Simulation summary

Formula  Method  Remark  Result
Be (0001) on ruthenium diboride-type OsB2 (110)  r²SCAN+rVV10  -  W_sep 3.70 J m-2; metal–substrate work of adhesion W_a (not exceeding 2σ_metal) 3.70 J m-2; θ_c 31 deg; interfacial distance 1.55 Å
BaSnF6 (11-20) (R-3) deposited on GeTe (111) (Fm-3m)  r²SCAN+rVV10  -  W_sep 0.22 J m-2; shortest interfacial contact distance 2.76 Å; dipole potential step across the interface 0.00 eV
BeSb/amorphous HfSiO4 stack  r²SCAN with HSE06 band edges  a learned potential made the glass; doubtful  hole injection barrier 4.678 eV
interface between amorphous Ta0.8Si0.2O2.4 and GaN  dielectric-dependent PBE0  a learned potential made the glass  calculated band gap of the dielectric 6.054 eV
Ca3BN3 (110) (P4/mmm) deposited on ZnSiN2 (010) (Pna21)  r²SCAN+rVV10  -  W_sep 1.86 J m-2; shortest interfacial contact distance 1.79 Å; dipole potential step across the interface -3.32 eV
HfC on AlGaSb2(001)  r²SCAN with HSE06 band edges  this method failed a lab check: a barrier's change between two contacts on one III–V crystal; this method failed a lab check: a barrier's change between two nitrides or other such compounds on Si or Ge  electron injection barrier 0.52 eV; hole injection barrier 0.33 eV
Ge4As2Te7 (0001) (R-3m) deposited on BN (110) (F-43m)  r²SCAN+rVV10 with HSE06 band edges  -  VBM of the film relative to the substrate 3.31 eV; CBM of the film relative to the substrate -2.31 eV
TiN (001) on fluorite-type CdF2 (110)  r²SCAN+rVV10 with HSE06 band edges  -  electron injection barrier -0.45 eV
largely disordered Ca3Lu/amorphous ZrO2 stack, with 7 interfacial O atoms per nm²  r²SCAN with HSE06 band edges  a learned potential made the glass; doubtful  hole injection barrier 4.483 eV
ScAl3 (100) (Pm-3m) deposited on IrP3 (100) (Im-3)  r²SCAN+rVV10  -  shortest interfacial contact distance 2.47 Å; dipole potential step across the interface -1.36 eV
KMgF3 (110) (Pm-3m) deposited on Bi2O2Te (103) (I4/mmm)  r²SCAN+rVV10 with HSE06 band edges  -  VBM of the film relative to the substrate -5.56 eV
Au3In on AlN(0001)  r²SCAN with HSE06 band edges  this method failed its lab check  electron injection barrier 2.34 eV; hole injection barrier 3.27 eV
MgH2 (110) (P42/mnm) deposited on InGaAs2 (100) (P-4m2) [zincblende (110)]  r²SCAN+rVV10 with HSE06 band edges  -  VBM of the film relative to the substrate -2.28 eV; CBM of the film relative to the substrate 2.04 eV
P63/mcm Ti5Si3(10-10) on P-1 HfZrO4(001) [baddeleyite (001)]  r²SCAN+rVV10  -  shortest interfacial contact distance 1.87 Å; dipole potential step across the interface 0.03 eV
AlGaN2 (000-1) contacted by ScRh3  r²SCAN with HSE06 band edges  this method failed its lab check  electron injection barrier 0.78 eV; hole injection barrier 3.40 eV
AlGaN2 (000-1) contacted by Ni3Si  r²SCAN with HSE06 band edges  this method failed its lab check  electron injection barrier 1.65 eV; hole injection barrier 2.53 eV
LuMg (100) (Pm-3m) deposited on ZrO2 (001) (P42/nmc)  r²SCAN+rVV10  this method failed a lab check: work of separation  W_sep 3.23 J m-2
β-Ga2O3 (001) contacted by NbC  r2SCAN  -  interfacial energy γ 1.42 J m-2
B6As (10-11) (R-3m) deposited on LuTaO4 (010) (P2/c)  r²SCAN+rVV10  -  W_sep 1.24 J m-2; shortest interfacial contact distance 1.48 Å; dipole potential step across the interface 1.19 eV
YSi2 (001) (I41/amd)/GaN (100) (F-43m) contact  r²SCAN+rVV10 with HSE06 band edges  this method failed a lab check: a barrier's change between two metals on one substrate  electron injection barrier 0.34 eV; hole injection barrier 2.66 eV
CaCd2P2 (10-11) (P-3m1) deposited on SrZrO3 (100) (Pm-3m)  r²SCAN+rVV10  -  W_sep 1.23 J m-2; shortest interfacial contact distance 2.34 Å; dipole potential step across the interface 1.28 eV
F-43m BeS(110) on Pna21 CdP2(010)  r²SCAN+rVV10  -  W_sep 0.46 J m-2; shortest interfacial contact distance 2.23 Å; dipole potential step across the interface 0.49 eV
TiO2 (112) (I41/amd) deposited on Pt (100) (Fm-3m)  r²SCAN+rVV10  it rests on a soft mode; an idealized interface; this method failed its lab check  inverse interface capacitance (electronic and ionic response) 0.7 m²/F; additional equivalent oxide thickness (EOT) including ionic relaxation 0.2 Å
MoSSe/WS2 bilayer  r²SCAN+rVV10 with HSE06 band edges  this method failed a lab check: barrier for holes  VBM of the bottom layer relative to the top layer -0.243 eV